First-principles data

With r2SCAN, we obtain for hydrogen interstitial near the heterointerface of an amorphous Al$_{2}$O$_{3}$ film on amorphous In$_{3}$GaZn$_{2}$O$_{8}$ (depth of 3.6 Å in amorphous In$_{3}$GaZn$_{2}$O$_{8}$ from interface 2, 1 O neighbor(s) in charge state +1, 1 In and 1 Zn neighbor(s) in charge state -1) (remark: one site in one model; one charge is only metastable; the glass itself may hold the carrier; the same calculation in HSE06 missed its lab check) a transition level above valence band of amorphous In3GaZn2O8 (+1/-1) of 2.09 eV.

With r2SCAN, we obtain for hydrogen interstitial near the heterointerface of an amorphous HfO$_{2}$ film on amorphous In$_{3}$GaZn$_{2}$O$_{8}$ (z = 6.3 Å into a-In$_{3}$GaZn$_{2}$O$_{8}$ (z = 0 at interface 1), nearest bonded atoms 1 O at q = +1 and 2 In at q = -1) (remark: one site in one model; one charge is only metastable; its depth differs with its charge; the same calculation in HSE06 missed its lab check) a transition level above valence band of amorphous In3GaZn2O8 (+1/-1) of 2.26 eV.